DFT results

* free-standing (001) slab of polar orthorhombic (Pca21) HfO2 with 2 cation layers, polar direction c, 26 Å² surface cell with 1 H⁺ attached to the negative face and 1 OH⁻ to the positive face: r2SCAN on r2SCAN+rVV10 geometries (remark: not checked against measurements) surface energy γ (mean of both faces, relative to the crystal and free H2O at 0 K) 1.24 J/m^2, E_rel w.r.t. monoclinic P21/c bulk and H2O(g) at 0 K 1076.2 meV per cation, energy of the parent bulk crystal relative to the bulk monoclinic (P21/c) phase 61.7 meV per cation
* Mo (110), bare, tetrakis(dimethylamido)hafnium adsorbed on a full inhibitor layer of ethanol (bound by EtOH → C2H5O* + ½ H2; 5.9 per nm²), less one molecule per cell,, lateral cell area 1.54 nm², under 10 Pa of gas: transition-state theory on r2SCAN+rVV10 (remark: not checked against measurements; the reference layer relaxed to a lower form; with estimated vibrations) log10 of the fractional coverage of physisorbed or chemisorbed intact molecules in equilibrium with the gas at 250 °C, not counting reactions -9.8